Computed values

ScBiS₂ in #15 was studied in PBEsol, where its mean distance from Bi to its 2 nearest neighbours equals 2.757 Å.